When an As_Sb center in ordered Ga₀.₅Al₀.₅Sb [C222] (1 in 16) is calculated with HSE06 hybrid DFT (remark: doubtful: the cells may differ in a second way, such as a distortion that only some of them made, so their differences needn't come from the stated change), the N(E) within ~0.4 eV of E_F is 0.312 states/eV per atom. We ran HSE06 hybrid DFT on a (1 0 0)-oriented CrB-type YGe surface (8.5 Å film) and found that its work function Φ is 3.9 eV.